Simulation summary

compound  symmetry  system  method  remark  result
CaCrF6  R-3  neutral Ca vacancy, 32-atom cell  r²SCAN+rVV10  -  net spin moment of the cell 6 μB; largest spin moment on one atom 1.721 μB
wurtzite-stannite MgCu2SiS4  -  substitutional Sb on the Mg site, substitution level 1/4  PBEsol+U  -  net spin moment of the cell 0.998 μB; largest spin moment on one atom 0.287 μB
zircon-type lutetium orthovanadate  I41/amd  substitutional W on the Lu site, doped with 25% tungsten  PBEsol  -  net spin moment of the cell 1 μB; largest spin moment on one atom 0.793 μB
Ba2WO5  Pnma  substitutional Mn on the W site, substitution level 1/4  PBEsol  -  net spin moment of the cell 1 μB; largest spin moment on one atom 0.855 μB
H6Cu3ZnO6Cl2  P-3m1  neutral antisite Zn on the Cu sublattice, 36-site supercell  PBEsol+U  -  net spin moment of the cell 5 μB; largest spin moment on one atom 0.704 μB
Sc5Cu5O13  P1  Y substituting for Sc (site 3 of 5), 20% Y  r²SCAN  -  net spin moment of the cell 2 μB; largest spin moment on one atom 0.596 μB
MgZn5S3Te3  P3m1  neutral Zn-site vacancy (site 1 of 5), 36-site supercell  PBEsol  doubtful  net spin moment of the cell 0.251 μB; largest spin moment on one atom 0.045 μB
KScIn2Br6  R3  Pb substituting for In (site 2 of 2), 1 in 6  AM05  -  net spin moment of the cell 1 μB; largest spin moment on one atom 0.463 μB
AA-stacked graphite (carbon)  -  neutral H interstitial, 72-site supercell  LDA  -  net spin moment of the cell 1 μB; largest spin moment on one atom 0.227 μB
CoPt3Ni2  C2/m  neutral Ni-site vacancy (site 3 of 3), 36-site supercell  BEEF-vdW  doubtful  net spin moment of the cell 25.88 μB
AuCoF6  -  neutral F vacancy (site 2 of 3) in a sheet, 32-atom cell  PBEsol  -  net spin moment of the cell 15 μB; largest spin moment on one atom 2.812 μB
fergusonite lutetium tantalate  C2/c  substitutional P on the O site (3-fold site), substitution level 1/16  r²SCAN  -  net spin moment of the cell 1 μB; largest spin moment on one atom 0.434 μB
K2CdN12  C2/m  neutral K-site vacancy, 45-site supercell  LDA  doubtful  net spin moment of the cell 1 μB
CrIn2SbO8  Cmmm  substitutional Cl on the O site (next to 1 Cr), substitution level 1/16  r²SCAN  -  net spin moment of the cell 3 μB; largest spin moment on one atom 1.674 μB
scandium oxyfluoride (ScOF)  Fddd  substitutional Ti on the Sc site, substitution level 1/8  AK13  -  net spin moment of the cell 1 μB; largest spin moment on one atom 0.936 μB
GdNi2O4  I41/a  substitutional Fe on the Ni site, substitution level 1/8  HSE06  -  net spin moment of the cell 34 μB; largest spin moment on one atom 6.943 μB
davemaoite (calcium metasilicate)  Pm-3m  substitutional vanadium on the Si site, substitution level 1/8  r²SCAN  -  net spin moment of the cell 1 μB; largest spin moment on one atom 0.874 μB
InGa3Se4  Pmm2  substitutional P on the Se site (site 2 of 4), substitution level 1/16  r²SCAN+rVV10  doubtful: the moment doesn't fit the electron count, so bands are partly filled on this k-mesh  net spin moment of the cell 0.562 μB; largest spin moment on one atom 0.175 μB
barium iron niobate (Ba2FeNbO6)  Fm-3m  substitutional Ta on the Nb site, substitution level 1/4  N12  not the ground state  net spin moment of the cell 20 μB; largest spin moment on one atom 3.870 μB
vanadyl molybdate (VMoO5)  P4/n  substitutional F on the O site (1-fold site), doped with 5% fluorine  optB88-vdW  -  net spin moment of the cell 4.993 μB; largest spin moment on one atom 1.707 μB
tetragonal silver indium sulfide  -  substitutional vanadium on the Ag site, doped with 25% vanadium  r²SCAN  doubtful: the moment doesn't fit the electron count, so bands are partly filled on this k-mesh  net spin moment of the cell 3.625 μB; largest spin moment on one atom 2.587 μB
spinel Mg2VO4  -  substitutional Mo on the vanadium site, substitution level 1/4  HSE06  -  net spin moment of the cell 5 μB; largest spin moment on one atom 1.610 μB
MnNiSe2  P-3m1  neutral Se vacancy, 36-atom cell  HSE06  doubtful  net spin moment of the cell 29 μB; largest spin moment on one atom 4.424 μB
WSnO4  P213  Ga substituting for Sn, 1 in 4  r²SCAN  -  net spin moment of the cell 0.999 μB; largest spin moment on one atom 0.448 μB
silica (SiO2)  P6322  substitutional Sb on the Si site, substitution level 1/12  r²SCAN  -  net spin moment of the cell 1.002 μB; largest spin moment on one atom 0.258 μB
chalcopyrite CuGaTe2  I-42d  Zr substituting for Cu, 1 in 8  PBEsol  doubtful: the moment doesn't fit the electron count, so bands are partly filled on this k-mesh  net spin moment of the cell 1.59 μB; largest spin moment on one atom 0.532 μB
CsGaH4  Pnma  neutral interstitial Cs, 48-site supercell  TASK  doubtful  net spin moment of the cell 1.003 μB
NiCr2TiO6  R3  neutral O-site vacancy (site 2 of 2), 40-site supercell  PBEsol  doubtful: the run may have ended in a false, metastable or unconverged electronic or spin state  net spin moment of the cell 18 μB; largest spin moment on one atom 2.556 μB
Ga4BNP4  Cm  neutral P vacancy (site 1 of 4), 30-atom cell  LDA  doubtful: the moment doesn't fit the electron count, so bands are partly filled on this k-mesh  net spin moment of the cell 0.780 μB; largest spin moment on one atom 0.237 μB
BaAgSF  P4/nmm  As substituting for S, 1 in 8  PBEsol  doubtful  net spin moment of the cell 0.333 μB; largest spin moment on one atom 0.085 μB
rhombohedral boron nitride  -  neutral interstitial B, 64-site supercell  r²SCAN  -  net spin moment of the cell 1 μB; largest spin moment on one atom 0.184 μB
chalcopyrite silver aluminum sulfide  -  substitutional Ru on the Ag site, substitution level 1/10  PBEsol  -  net spin moment of the cell 3 μB; largest spin moment on one atom 1.756 μB